Calculated properties

At the DFT-LDA level, C<sub>2</sub>H<sub>6</sub>Hg<sub>2</sub>O<sub>6</sub>S<sub>2</sub> (C2/c, no. 15) (at 4.5 gigapascals) shows a calculated lowest direct bandgap of 3.161 eV.
According to MS-PBEl, BaPd<sub>2</sub>Sb<sub>2</sub>Zr (P-3m1, no. 164) (ε<sub>biax</sub> = +3% in the (0001) plane) has a V/N of 25.5 Å^3/atom.
At the r²SCAN+D3(BJ)-ATM level, C<sub>10</sub>H<sub>8</sub>Br<sub>2</sub>Cl<sub>2</sub>N<sub>2</sub>Pd (P-1, no. 2) (at 2 gigapascals) (remark: doubtful) shows a harmonic average of the effective mass of holes over crystal directions of 3.252 m₀.
At the DFT (PBEsol) level, Mg2SnTe4 (I-42m) shows a θ<sub>D</sub> from elastic constants of 143.9 K.
At the MACE-MPA-0 (machine-learned potential) level, AsPt<sub>5</sub>Sc (P4/mmm, no. 123) shows a V/N of 16.5 Å^3/atom.
At the Stillinger-Weber (force field) level, wurtzite mercuric telluride (P6<sub>3</sub>mc, no. 186) shows a lowest ω<sub>opt</sub>(Γ) (< 0 if imaginary) of 37.86 cm^-1.
At the DFT-LDA level, Ru<sub>3</sub>Si<sub>2</sub>Zn (P4/mmm, no. 123) (at 9 gigapascals) shows a near-Fermi-level density of states (DOS, window half-width ≈ 0.2 eV) of 0.611 states/eV per atom.
At the DFT (PBEsol) level, copper(II) carbodiimide (R-3m, no. 166) (-4.5% uniaxial deformation along [0001]) shows a near-Fermi-level density of states (DOS, window half-width ≈ 0.2 eV) of 0.462 states/eV per atom, an average Fermi velocity of 4.082 10⁵ m/s, a strain energy E<sub>s</sub> of 18.64 meV/atom and a uniaxial stress (+ tensile, − compressive) of -12.91 GPa.
According to r²SCAN+rVV10, B<sub>2</sub>NP (Amm2, no. 38) has an electron band mass of 0.40 m₀.
At the GAM level, Mn<sub>4</sub>NiTa<sub>5</sub> (P4/mmm, no. 123) (ε<sub>biax</sub> = +3% in the (001) plane) (remark: doubtful) shows a near-Fermi-level density of states (DOS, window half-width ≈ 0.2 eV) of 0.654 states/eV per atom.
According to mBEEF, CaSnS2 (R-3m) (remark: doubtful: it includes the strain energy of another functional's geometry) has a relative energy vs. P4/mmm ordering of 48.07 meV/atom.
According to PET-OMat-S (machine-learned potential), FeGaV (I4mm, no. 107) has a formation energy of -0.20 eV per atom.
At the DFT (PBEsol) level, BN<sub>4</sub>Sc<sub>2</sub>Y (Pmmm, no. 47) shows a V/N of 10.8 Å^3/atom.
According to r2SCAN meta-GGA, K4WO5 (I4) (+1% biaxial strain in the (110) plane) has a V/N of 17.8 Å^3/atom.
At the WC level, CdMoF6 (R-3) (+1.6% biaxial strain in the (0001) plane) shows a magnetic moment of 0.25 μ_B/atom.
According to PET-OMat-S (machine-learned potential), C<sub>4</sub>TaTi<sub>2</sub>W (C2/m, no. 12) has a bulk modulus K of 288 GPa.